PBEsol gives an isolated sheet of molybdenum diselenide (MoSe2) (+2% in-plane uniaxial strain perpendicular to the shortest lattice vector) a lowest optical phonon frequency at Γ (imaginary shown as negative) of 165.9 cm-1.
PBEsol predicts that NiAl2 in P-3m1 (uniaxial [0001] strain of -0.8%) has a lowest optical phonon frequency at Γ (imaginary shown as negative) of 175.2 cm-1.
optB88-vdW gives NbW in Cmmm (uniaxial [010] strain of -1.5%) a lowest optical phonon frequency at Γ (imaginary shown as negative) of 156.3 cm-1.
PET-OMAD-S (machine-learned potential) gives SiGe in P3m1 (uniaxial [0001] strain of +2%) a lowest optical phonon frequency at Γ (imaginary shown as negative) of 60.21 cm-1.
MACE-MPA-0 (machine-learned potential) predicts that CuBiTe2 in Pnma has a lowest optical phonon frequency at Γ (imaginary shown as negative) of 17.77 cm-1.
SevenNet-l3i5 (machine-learned potential) predicts that ScBi2RuO6 in R3 has a lowest optical phonon frequency at Γ (imaginary shown as negative) of 75.45 cm-1.
SevenNet-0 (machine-learned potential) gives In4C3 in R-3m a lowest optical phonon frequency at Γ (imaginary shown as negative) of 57.44 cm-1.
rev-vdW-DF2 predicts that 1T-tin(IV) selenide in P-3m1 (applied [1-100]–[0001] shear of +5.4%) has a lowest optical phonon frequency at Γ (imaginary shown as negative) of 116.3 cm-1.
PET-OMat-S (machine-learned potential) predicts that Ta3GeS4O in P-6m2 has a lowest optical phonon frequency at Γ (imaginary shown as negative) of 37.62 cm-1.
PET-OMat-S (machine-learned potential) gives Co2Ni2GeSi3 in Pm a lowest optical phonon frequency at Γ (imaginary shown as negative) of 137.1 cm-1.
PBEsol predicts that titania (TiO2) in Pbcn (in the unit cell of GeO2) has a lowest optical phonon frequency at Γ (imaginary shown as negative) of 164.6 cm-1, a direction-averaged optical dielectric constant of 7.466 and a static refractive index n(0) averaged over directions of 2.732. Experimentally, unstrained TiO2 (phase not stated) has a refractive index of 2.584 (single crystal). Experimentally, unstrained TiO2 (rutile, P42/mnm) has an electronic permittivity of 7.33 (low temperature).
PBE gives PbZrO2Se in P4/mmm (at p = 7.5 GPa) a lowest optical phonon frequency at Γ (imaginary shown as negative) of -176.2 cm-1.
SevenNet-l3i5 (machine-learned potential) gives SnSrTi2O6 in Amm2 a lowest optical phonon frequency at Γ (imaginary shown as negative) of -43.29 cm-1.
MACE-MPA-0 (machine-learned potential) gives TaTi2Co8Ni in Pmm2 a lowest optical phonon frequency at Γ (imaginary shown as negative) of 100.0 cm-1.
PET-OMAD-S+D3(BJ) (machine-learned potential) gives LiSbS3 in R3c a lowest optical phonon frequency at Γ (imaginary shown as negative) of 101.8 cm-1.
MACE-MPA-0 (machine-learned potential) gives B2 ScRu (uniaxial [001] strain of -2.4%) a lowest optical phonon frequency at Γ (imaginary shown as negative) of 158.6 cm-1.
PBE predicts that MoTiS4 in Cmmm has a lowest optical phonon frequency at Γ (imaginary shown as negative) of 30.42 cm-1.
MACE-MPA-0 (machine-learned potential) gives an isolated sheet of tin monoselenide (SnSe) a lowest optical phonon frequency at Γ (imaginary shown as negative) of 42.91 cm-1.
PBEsol predicts that K2TaNbO6 in Pmm2 has a lowest optical phonon frequency at Γ (imaginary shown as negative) of -125.9 cm-1, a direction-averaged optical dielectric constant of 5.716 and a static refractive index n(0) averaged over directions of 2.391. When KTa0.5Nb0.5O3 (alloy) is measured, the refractive index is 2.275 (film, at 488 nm).
MACE-MPA-0 (machine-learned potential) gives Ni2PI in R-3m (remark: doubtful: it relaxed to a cell whose proportions differ from the given one's by over 8%) a lowest optical phonon frequency at Γ (imaginary shown as negative) of -46.95 cm-1.
MACE-MPA-0 (machine-learned potential) predicts that YLuO3 in P-3m1 has a lowest optical phonon frequency at Γ (imaginary shown as negative) of 63.77 cm-1.
PBEsol gives NaI in Fm-3m (-3% uniaxial strain along [111]) (remark: doubtful) a lowest optical phonon frequency at Γ (imaginary shown as negative) of 128.0 cm-1.
PET-OMAD-S (machine-learned potential) gives RhIrO4 in Cmmm (at p = 16 GPa) a lowest optical phonon frequency at Γ (imaginary shown as negative) of 96.03 cm-1.
MACE-MPA-0 (machine-learned potential) gives YTiFe2Co2 in Imm2 a lowest optical phonon frequency at Γ (imaginary shown as negative) of 114.8 cm-1.
MACE-MPA-0 (machine-learned potential) predicts that Sc2Ga2AlN5 in R3m has a lowest optical phonon frequency at Γ (imaginary shown as negative) of 79.24 cm-1.
GFN1-xTB (tight binding) gives wurtzite gallium(III) arsenide in P63mc (uniaxial [0001] strain of +3.6%) a lowest optical phonon frequency at Γ (imaginary shown as negative) of 50.40 cm-1.
LDA predicts that gallium(II) sulfide (GaS) in R-3m has a lowest optical phonon frequency at Γ (imaginary shown as negative) of 73.03 cm-1.
SevenNet-0 (machine-learned potential) gives Co2ZrSi2 in I4/mmm (uniaxial [110] strain of -0.75%) a lowest optical phonon frequency at Γ (imaginary shown as negative) of 131.7 cm-1.
PET-OMAD-S (machine-learned potential) predicts that niobium arsenide (NbAs) in I41md (ε_biax = -2% in the (001) plane) has a lowest optical phonon frequency at Γ (imaginary shown as negative) of 140.2 cm-1.
SevenNet-0 (machine-learned potential) predicts that HfZrN2 in P4/mmm has a lowest optical phonon frequency at Γ (imaginary shown as negative) of -40.43 cm-1.
MACE-MPA-0 (machine-learned potential) predicts that ScGaO3 in C2/c has a lowest optical phonon frequency at Γ (imaginary shown as negative) of 53.96 cm-1.
SevenNet-l3i5 (machine-learned potential) predicts that Mg3ZnF8 in Cmmm has a lowest optical phonon frequency at Γ (imaginary shown as negative) of 85.02 cm-1.